First-principles data

formula; space group; case; method; remark; first-shell Fe bond distance (max.) [Å]; avg. transverse strain εT [%]
MnFeNi2; Pmm2; -3.6% [100] uniaxial strain; PBEsol; doubtful; 2.506; 0.824